Calculated properties

Within MS2, Ti2GaC MAX phase [P6_3/mmc, No. 194] is found to have a theoretical band gap of 0.00 eV.
Within DFT-HSE06, Rb2Ag2ZrSe4 [C222, No. 21] (under 4 GPa) is found to have a theoretical band gap of 2.52 eV.
URuGa5 [P4/mmm, No. 123] (+2.4% shear, axes [110] and [001]) was studied in DFT-r2SCAN (remark: not the ground state), where its magnetic moment equals 0.32 μB per atom.
Within DFT-PBEsol, ScAgCu4 [F-43m] is found to have a bulk modulus of 137 GPa.
Ba4RuAu [C2/m, No. 12] was studied in DFT-r2SCAN, where its density of states within about 0.2 eV of the Fermi level equals 0.720 states/eV per atom, its shear modulus (Hill average) equals 5.47 GPa, its Young's modulus (Hill average) equals 14.13 GPa, its Poisson's ratio (Hill average) equals 0.291, its longitudinal speed of sound in a polycrystal equals 1.878 km/s and its transverse speed of sound in a polycrystal equals 1.019 km/s.
FeCo4Ni3 [Pmm2] was studied in AM05, where its theoretical band gap equals 0.00 eV.
Ta3Rh [Cmcm, No. 63] was studied in DFT-PBEsol, where its formation energy equals -0.21 eV per atom.
Na2InAlTe4 [I-4, No. 82] was studied in WC, where its hole mass (harmonic mean over directions) equals 0.456 m_e, its shear modulus (Hill average) equals 5.99 GPa, its Young's modulus (Hill average) equals 16.24 GPa, its elastic constant C11 equals 42.76 GPa and its elastic constant C12 equals 19.35 GPa.
K2GeI6 [I4/m, No. 87] was studied in SevenNet-l3i5 (machine-learned potential) (remark: doubtful: the cell is unstable against strain in DFT), where its bulk modulus equals 8 GPa.
Within DFT-HSE06, Ag3Al5 [Cm, No. 8] (-1% equibiaxial strain in (001)) is found to have a density of states within about 0.2 eV of the Fermi level of 0.211 states/eV per atom, an energy relative to the unstrained cell of 1.570 meV/atom and a mean in-plane stress, positive in tension of -1.325 GPa.
Within DFT-PBEsol, CsSrH3 [Pm-3m, No. 221] (under uniaxial strain of -1% in the [001] direction) is found to have a lowest optical phonon at the zone centre (negative if imaginary) of 64.95 cm⁻¹, a mean electronic relative permittivity of 3.464, a long-wavelength refractive index (mean over directions) of 1.861 and a birefringence (extraordinary less ordinary index) of -0.002.
Within DFT-HSE06, BaAg2GeS4 [I222, No. 23] is found to have a formation energy of -0.90 eV per atom.